## aqueous [Co(CH3O3S)(H2O)5]⁺, octahedral, quartet, ligand bound by 1 sulfuryl O; ligand, in any protonation state: methanesulfonate
B3LYP-D4/C-PCM with 12 explicit outer waters results
mean bond length from Co to the ligand's sulfuryl O: 2.184 Å
average cobalt–water bond length: 2.124 Å
n<sub>HB</sub> donated to outer-shell waters: 8
count of accepted hydrogen bonds from outer-sphere water: 5